First-principles data

At the PBE level, lanarkite-type Pb2MoO5 shows a total magnetic moment per atom of 0.00 μB/atom.